{"formula": "ordered HfSe1.5S1.5", "sg": "Pm", "xc": "optB88-vdW", "theoretical density [g/cm3]": 6.28, "formation energy ΔEcp relative to the most competing phases [meV/atom]": 74}
{"formula": "NbSe2", "sg": "P-6m2", "xc": "r2SCAN+D4", "theoretical density [g/cm3]": 6.11, "formation energy ΔEcp relative to the most competing phases [meV/atom]": -50, "D(EF) [per eV per atom]": 0.33, "experiment": "density = 6.28 g/cm³ (layered hexagonal)"}
{"formula": "Ba4O10Sn3", "sg": "Cmce", "xc": "r²SCAN", "theoretical density [g/cm3]": 6.37, "formation energy ΔEcp relative to the most competing phases [meV/atom]": 80, "cohesive energy per atom [eV per atom]": 5.17}
{"formula": "ordered Ge0.75Si0.25", "sg": "P-4m2", "xc": "r2SCAN+rVV10", "theoretical density [g/cm3]": 4.67, "formation energy ΔEcp relative to the most competing phases [meV/atom]": 8, "cohesive energy per atom [eV per atom]": 4.24}